gaseous POF3 (name: phosphoryl fluoride) was studied in ωB97M-V without VV10//ωB97X-D3(BJ) (remark: not checked against measurements), where its static isotropic electronic polarizability α_iso equals 3.90 Å3. Within r2SCAN meta-GGA, the fcc Cu(111) / 7 atomic planes of N-terminated rock-salt TiN(111) / fcc Cu(111) junction (listed from the bottom up, matched at 13:9:13 surface cells, strained by up to 1%, each crystal's close-packed rows turned from the last one's by 14° then 14°, the two leads twinned) (remark: an idealized interface) is found to have an interlayer spacing between the TiN and the upper Cu of 1.75 Å, a shortest N-Cu contact at the top Cu-on-TiN interface of 1.91 Å and a shortest Ti-Cu contact at the top Cu-on-TiN interface of 2.77 Å. Within PBE0-D3(BJ) on r²SCAN+rVV10 geometries, one N2 molecule in PSG with a 1:8 P:Si atomic ratio (modeled as Si32P4O74) (remark: not checked against measurements; the glass is a bond-switching model) is found to have a median Ea for permeation (highest transition state on the easiest route through the glass vs. the free gas, n = 5 cells) of 0.85 eV and an energy barrier for diffusion along the easiest path through the glass (highest point minus lowest-energy site, median of 5 supercells) of 1.13 eV. Within r2SCAN meta-GGA, an In atom (bonded to 5 O at 2.03 to 2.25 Å) in amorphous In-Ga-Zn oxide (In:Ga:Zn = 1:3:2) (defect-free, quenched sample 5) (remark: such values missed their lab check, which had only other elements; a learned potential made the glass) is found to have a ¹¹⁵In nuclear quadrupole coupling constant (C_Q) of -181 MHz and a quadrupolar asymmetry parameter ηQ of 0.79. Within r²SCAN+rVV10, NF3/AlN(10-10), clean surface (coverage 1.08 per nm², intact) (remark: at best metastable, as a reacted form is lower in r2SCAN+rVV10) is found to have a surface distortion energy of 0.02 eV, an E_def(adsorbate) of 0.03 eV, an interaction energy of the deformed adsorbate and surface of -0.59 eV, a nonlocal dispersion contribution to the adsorption energy of -0.19 eV, a zero-point energy change upon adsorption (ΔZPE) of 0.04 eV and a highest normal-mode wavenumber of the adsorbate in the harmonic approximation of 1072 cm-1. Within ωB97M-V//ωB97X-D3(BJ), the gas-phase ligand exchange MoH2Cp2 + SiH3N(CH3)2 → MoH(N(CH3)2)Cp2 + SiH4 is found to have an Eckart tunneling coefficient of the highest-lying transition state at 100 °C of 1.2, an Eckart tunneling coefficient of the highest-lying transition state at 200 °C of 1.1, an Eckart tunneling coefficient of the highest-lying transition state at 300 °C of 1.1 and an Eckart tunneling coefficient of the highest-lying transition state at 400 °C of 1.1. gaseous MoSCl3 (name: trichlorosulfidomolybdenum) was studied in PBE0-D3(BJ)//ωB97X-D3(BJ) (remark: not checked against measurements), where its IE_v equals 8.44 eV, its adiabatic ionisation energy equals 8.23 eV, its vertical electron affinity (VEA) equals 2.75 eV, its adiabatic electron affinity EA_ad equals 3.10 eV and its E(neutral) − E(anion) at the anion's equilibrium geometry equals 3.35 eV. CCCH2CHO adsorbed on W(110) was studied in optB88-vdW//rev-vdW-DF2 (remark: the same calculation in rev-vdW-DF2 missed its lab check), where its ΔEf (vs. CH4(g), H2O(g), H2(g)) equals 2.32 eV. Within one-shot HSE06 on r²SCAN+rVV10 orbitals and geometries, a slab model of the orthorhombic Pca21 HfO2 (001) surface (free-standing, 6 cation layers) (polar axis c, 1×2 cell, with 1 × (OH⁻ added on the positive face and H⁺ added on the negative face) per 52 Å² cell) (remark: not checked against measurements; includes the effect of the field from its faces' net charge; rough, as the bare film leaves this phase) is found to have a formation energy per pair of surface charges from the clean film and H2O (negative when energetically favoured) of 0.719 eV. Within r2SCAN meta-GGA, an O atom (bonded to 2 In and 1 Zn; 3.53 Å from the defect) at interstitial H (charge -1; as a hydroxyl; nearest metals Ga at 2.5 Å, Zn at 2.5 Å, Ga at 2.9 Å, Zn at 2.9 Å and Zn at 3.2 Å) in reduced-density amorphous InGaZnO4 (ρ = 4.75 g cm⁻³) (remark: such values missed their lab check; a learned potential made the glass; metals trap two of the electrons, and in HSE06 such forms are almost never as stable as charge +1; includes a lasting rearrangement of the glass) is found to have a ¹⁷O quadrupolar coupling constant C_Q of 5.28 MHz and a quadrupolar asymmetry parameter ηQ of 0.16. Within r²SCAN on r²SCAN+rVV10 geometries, a C atom (bonded to H, N and C; one of 2 alike) of intact adsorbed pyridine on dehydrated a-SiO2 (strained, exposed Si sites, 1.4 free OH nm⁻²) (coverage 0.69 per nm²) (remark: one small patch, and a learned potential made the glass; the surface is metastable, as it has a lower form) is found to have a ground-state Bader charge of C of 0.41 e. gaseous BHCl2 (name: dichloroborane) was studied in r²SCAN-D4//ωB97X-D3(BJ), where its adiabatic ionisation energy equals 10.91 eV. Within r²SCAN+rVV10, polar orthorhombic (Pca21) Hf0.5Zr0.5O2 with Ge on 6.25% of the cation sites ((001) film at -2% biaxial strain, one quasi-random Hf15Zr15Ge2O64 cell) (remark: not checked against measurements) is found to have a one third of the trace of the static dielectric tensor at fixed strain of 22.0, a low-frequency dielectric constant along the growth direction at constant strain of 25.1, a mean optical dielectric constant of 4.87, a κ along the long axis a (static, fixed strain) of 18.3, a constant-strain static dielectric constant, b-axis component of 22.7 and an ε33^S (static, polar axis c) of 25.1. Cl on the Al site in Al₃Zr (I4/mmm, no. 139) (Al sublattice 4d, Strukturbericht D0_23) was studied in LAK + defect scattering theory (remark: not checked against measurements), where its orientationally averaged specific residual resistivity (dilute limit) equals 40.4 μΩ cm per at.%. cubic Os3Sn7 intermetallic (Im-3m, No. 229) (r2SCAN structure) was studied in HSE06 hybrid DFT, where its product of bulk resistivity and electron mean free path, ρ₀λ, for constant mean free path equals 23.8 ×10⁻¹⁶ Ω m². Within r2SCAN meta-GGA, a Ga atom (bonded to 4 O and 1 H; to 5 O without the defect; 1.92 Å from the defect) at an O vacancy holding one H (charge +1; as H on metal; the missing O was bonded to 4 Ga; nearest metals Ga at 1.8 Å, Ga at 2.1 Å, Ga at 2.2 Å, Ga at 2.3 Å and Ga at 3.4 Å) in amorphous Ga2O3 (remark: not checked against measurements; a learned potential made the glass; without the cell's charged background, about 0.2 eV higher per unit of positive charge; with the core hole its sign may differ) is found to have a ΔEB(Ga 1s, initial state) with respect to the pristine-film Ga average of 0.33 eV and a Ga 1s binding energy shift without final-state effects, relative to the same atom in the absence of the defect of 0.41 eV. one Re atom on free-standing monolayer h-BN with a single N vacancy (where it lands from above) was studied in r²SCAN+rVV10, where its Bader partial charge of rhenium equals -0.22 e, its Hirshfeld spin moment of Re equals 1.83 μB, its net spin moment equals 2 μB and its shortest Re–B distance d_min equals 2.05 Å. Within r²SCAN+rVV10, tetragonal (P42/nmc) ZrO2 with Sr on 6.25% of the cation sites and compensating vacancies on 3.12% of the O sites (clamped to the polar phase's (111) plane at +2% biaxial strain, in its own lowest orientation, one quasi-random Zr30Sr2O62 cell) (remark: the tetragonal cell is distorted, and is tetragonal only on average) is found to have a density ρ of 5.833 g/cm3 and an effective polar phonon frequency of 185 cm-1. Within PBE0-D3(BJ)//ωB97X-D3(BJ), the product complex of the gas-phase silylation Cu(Me-amd) + Si2H6 → Cu(SiH3) + SiH3N(C(CH3)(NCH3))(CH3) (singlet; Me-amd: N,N'-dimethylacetamidinate) (remark: not checked against measurements) is found to have a ΔH_298 with respect to the isolated reactants of -184.1 kJ mol⁻¹. Within RPBE//r²SCAN+rVV10, the etch step (*N)2ZrF2 + H2O(g) → (*N)ZrF2(OH) + *NH (H2O breaking the Zr-N back bond; once the site has reacted with 1 HF; Zr in place of the reacting Si atom; the site also has a dative bond to *NH; the site also has a dative bond to *NH2) on NH2/NH-terminated β-Si3N4(0001) (6.0 NH2/nm², 6.0 NH/nm²) (1.50 nm² cell) (remark: not checked against measurements; other bonds change too) is found to have a relative energy of the product at the best site found (separated reactants as zero) of -0.63 eV. the gas-phase dissociation Ge(vinyl)3⁺ → Ge(vinyl)2⁺ + C2H3 was studied in ωB97M-V//ωB97X-D3(BJ) (remark: not checked against measurements), where its ΔE of dissociation at 0 K equals 4.00 eV. wurtzite Al0.83Sc0.17N with 8.33% Y on the cation sublattice (stress-free, one quasi-random Al36Sc8Y4N48 cell, uniform polarization reversal through the layered hexagonal structure) was studied in r²SCAN+rVV10, where its ½ΔP on switching, c-axis component equals 114.9 μC/cm2, its average displacement of the anions with respect to the cations equals 1.097 Å and its path-averaged Z* per anion equals -3.00 e. A Zn atom (neighbours O at 2.07, 2.07, 2.09, 2.11 and 2.22 Å; nearest metal Zn at 2.95 Å; 4.59 Å from the defect) at an O vacancy (charge +1; the missing O was bonded to 3 Ga; nearest metals Ga at 1.9 Å, Ga at 2.1 Å, Ga at 2.4 Å, Ga at 2.8 Å and Zn at 3.1 Å) in amorphous Ga-Zn oxide (Ga:Zn = 2:1) was studied in r2SCAN meta-GGA (remark: not checked against measurements; a learned potential made the glass; the isotropic part lacks core polarization; this form is never the stable one in HSE06), where its isotropic value of the ⁶⁷Zn hyperfine A tensor equals 16.8 MHz, its ⁶⁷Zn hyperfine coupling Axx (smallest-magnitude principal value) equals 16.1 MHz, its intermediate-magnitude ⁶⁷Zn A-tensor principal component equals 16.3 MHz and its principal ⁶⁷Zn HFCC (largest in magnitude) equals 18.0 MHz. the first transition state in the aqueous cleavage of the Si-Si bond of Si(OH)F2-SiH3 (a cluster model of silicon) by F⁻ (3 further explicit waters, etchant at 1 mol/L, associative path; at this point: Si-F forms) was studied in B3LYP-D4/C-PCM, where its distance between the central Si and the leaving Si equals 2.327 Å, its imag. freq. (abs. value) equals 123 cm-1, its length of the forming Si–F bond equals 2.331 Å and its bond angle between the attacking and departing groups equals 74 °.